AuSc4C3 [P63/mmc] by r2SCAN => Sc 3d partial density of states at the Fermi level per eV per Sc atom 0.20, Au 5d partial density of states at the Fermi level per eV per Au atom 0.011, C 2p partial density of states at the Fermi level per eV per C atom 0.51
VMn4Ga3 [P4/mmm] by r2SCAN => V 3d partial density of states at the Fermi level per eV per V atom 0.25, Mn 3d partial density of states at the Fermi level per eV per Mn atom 0.35, Ga 4s partial density of states at the Fermi level per eV per Ga atom 0.042, Ga 4p partial density of states at the Fermi level per eV per Ga atom 0.18
AlTiZrHf [I-4m2] by r2SCAN => Hf 5d partial density of states at the Fermi level per eV per Hf atom 1.11, Zr 4d partial density of states at the Fermi level per eV per Zr atom 0.85, Ti 3d partial density of states at the Fermi level per eV per Ti atom 1.70, Al 3p partial density of states at the Fermi level per eV per Al atom 0.43
Ir2Ru3La8 [C2/m] by r2SCAN => La 5d partial density of states at the Fermi level per eV per La atom 0.31, La 4f partial density of states at the Fermi level per eV per La atom 0.030, Ru 4d partial density of states at the Fermi level per eV per Ru atom 0.17, Ir 5d partial density of states at the Fermi level per eV per Ir atom 0.081
In4YSrO8 [R3m] by r2SCAN => Sr 4d partial density of states at the Fermi level per eV per Sr atom 0.043, Y 4d partial density of states at the Fermi level per eV per Y atom 0.014, In 5s partial density of states at the Fermi level per eV per In atom 0.15, In 5p partial density of states at the Fermi level per eV per In atom 0.050, O 2p partial density of states at the Fermi level per eV per O atom 0.061
AlMnLa2O6 [P4/mmm] by r2SCAN+U => La 5d partial density of states at the Fermi level per eV per La atom 0.001, La 4f partial density of states at the Fermi level per eV per La atom 0.002, Mn 3d partial density of states at the Fermi level per eV per Mn atom 0.40, Al 3p partial density of states at the Fermi level per eV per Al atom 0.007, O 2p partial density of states at the Fermi level per eV per O atom 0.053
NiCu6Y2Ba4O15 [Cm] by r2SCAN+U => Ba 5d partial density of states at the Fermi level per eV per Ba atom 0.014, Y 4d partial density of states at the Fermi level per eV per Y atom 0.005, Cu 3d partial density of states at the Fermi level per eV per Cu atom 0.15, Ni 3d partial density of states at the Fermi level per eV per Ni atom 0.068, O 2p partial density of states at the Fermi level per eV per O atom 0.19
PtCo3Sc2 [R-3m] by r2SCAN => Sc 3d partial density of states at the Fermi level per eV per Sc atom 0.33, Co 3d partial density of states at the Fermi level per eV per Co atom 0.44, Pt 5d partial density of states at the Fermi level per eV per Pt atom 0.17
Pt6TaMg [P4/mmm] by r2SCAN => Ta 5d partial density of states at the Fermi level per eV per Ta atom 0.19, Pt 5d partial density of states at the Fermi level per eV per Pt atom 0.54
rock-salt LaAs by r2SCAN+rVV10 => La 5d partial density of states at the Fermi level per eV per La atom 0.012, La 4f partial density of states at the Fermi level per eV per La atom 0.005, As 4s partial density of states at the Fermi level per eV per As atom 0.00, As 4p partial density of states at the Fermi level per eV per As atom 0.022
Ru3MnTi4 [P4/mmm] by r2SCAN => Ti 3d partial density of states at the Fermi level per eV per Ti atom 0.29, Mn 3d partial density of states at the Fermi level per eV per Mn atom 0.63, Ru 4d partial density of states at the Fermi level per eV per Ru atom 0.10
Zn5MnHf6 [Immm] by r2SCAN => Hf 5d partial density of states at the Fermi level per eV per Hf atom 0.63, Mn 3d partial density of states at the Fermi level per eV per Mn atom 0.19, Zn 3d partial density of states at the Fermi level per eV per Zn atom 0.010
Pd9Mn2W [P4/mmm] by r2SCAN => W 5d partial density of states at the Fermi level per eV per W atom 0.77, Mn 3d partial density of states at the Fermi level per eV per Mn atom 0.14, Pd 4d partial density of states at the Fermi level per eV per Pd atom 0.34
Sc2MnFe2 [Pmmn] by r2SCAN => Sc 3d partial density of states at the Fermi level per eV per Sc atom 0.45, Mn 3d partial density of states at the Fermi level per eV per Mn atom 0.43, Fe 3d partial density of states at the Fermi level per eV per Fe atom 0.80
Ca3In2Bi4 [Pnnm] by r2SCAN+rVV10 => Ca 3d partial density of states at the Fermi level per eV per Ca atom 0.008, In 5s partial density of states at the Fermi level per eV per In atom 0.015, In 5p partial density of states at the Fermi level per eV per In atom 0.009, Bi 6s partial density of states at the Fermi level per eV per Bi atom 0.002, Bi 6p partial density of states at the Fermi level per eV per Bi atom 0.038
CaSn2P2 [R-3m] by r2SCAN+rVV10 => Ca 3d partial density of states at the Fermi level per eV per Ca atom 0.044, Sn 5s partial density of states at the Fermi level per eV per Sn atom 0.034, Sn 5p partial density of states at the Fermi level per eV per Sn atom 0.047, P 3p partial density of states at the Fermi level per eV per P atom 0.051
Ca3Ba4 [I4/mmm] by r2SCAN => Ba 5d partial density of states at the Fermi level per eV per Ba atom 0.79, Ca 3d partial density of states at the Fermi level per eV per Ca atom 0.30
Fe5TbP3 [Pnma] by r2SCAN => Tb 5d partial density of states at the Fermi level per eV per Tb atom 0.29, Fe 3d partial density of states at the Fermi level per eV per Fe atom 0.63, P 3p partial density of states at the Fermi level per eV per P atom 0.15
Zn5Ir6Ge [Cmmm] by r2SCAN => Ir 5d partial density of states at the Fermi level per eV per Ir atom 0.43, Zn 3d partial density of states at the Fermi level per eV per Zn atom 0.022, Ge 4s partial density of states at the Fermi level per eV per Ge atom 0.025, Ge 4p partial density of states at the Fermi level per eV per Ge atom 0.14
Pt5Rh4Cr4 [I4/m] by r2SCAN => Cr 3d partial density of states at the Fermi level per eV per Cr atom 0.88, Rh 4d partial density of states at the Fermi level per eV per Rh atom 1.12, Pt 5d partial density of states at the Fermi level per eV per Pt atom 0.61
Al5Zr3 [Pmmm] by r2SCAN => Zr 4d partial density of states at the Fermi level per eV per Zr atom 0.80, Al 3p partial density of states at the Fermi level per eV per Al atom 0.15
FeMnCaGe2 [I-4m2] by r2SCAN => Ca 3d partial density of states at the Fermi level per eV per Ca atom 0.097, Mn 3d partial density of states at the Fermi level per eV per Mn atom 0.23, Fe 3d partial density of states at the Fermi level per eV per Fe atom 0.57, Ge 4s partial density of states at the Fermi level per eV per Ge atom 0.002, Ge 4p partial density of states at the Fermi level per eV per Ge atom 0.12
Zn22Zr [Fd-3m] by r2SCAN => Zr 4d partial density of states at the Fermi level per eV per Zr atom 0.65, Zn 3d partial density of states at the Fermi level per eV per Zn atom 0.004
BiY4PSe2 [P2/m] by r2SCAN+rVV10 => Y 4d partial density of states at the Fermi level per eV per Y atom 0.62, Bi 6s partial density of states at the Fermi level per eV per Bi atom 0.003, Bi 6p partial density of states at the Fermi level per eV per Bi atom 0.13, P 3p partial density of states at the Fermi level per eV per P atom 0.068, Se 4p partial density of states at the Fermi level per eV per Se atom 0.074